With PBE+D3(BJ), we obtain for a sheet of CdF2 an electron affinity of 4.94 eV.

Calculations on Ag$_3$Au$_3$InSn (space group P3m1, #156) (2 + 2 superlattice) with r2SCAN (remark: doubtful: the average over energy may be far from the value at the Fermi level itself, and can even change the other way) yield a DOS within ~0.4 eV of E$_F$ of 0.284 states/eV per atom.

Calculations on ordered Si$_{0.5}$Ge$_{0.5}$ (space group I-4m2, #119) (3 + 3 superlattice) with GFN1-xTB (tight binding) yield a G$_{Hill}$ of 40.06 GPa and a VRH Young's modulus of 102.7 GPa.

With PET-OMat-S (machine-learned potential), we obtain for MoWN2 (space group P3m1) (2 + 2 superlattice) a bulk modulus B of 368 GPa.